Computed values

1 ML H(fcc)/Ru(0001), surface Ru atom (bonded to 2 H and 9 Ru; level with the adsorbate-free surface's top heavy atom; one of 2 alike) beside reacted NH2 (turned into NH3 (with H from the slab, on Ru)), coverage = 0.99/nm2; r²SCAN+rVV10 (remark: other products may be lower); minimum bond distance r_min(Ru–H) 1.87 Å; longest Ru–H bond length 1.89 Å; lower end of the Ru–Ru bond-length range 2.57 Å; maximum Ru–Ru bond length 2.71 Å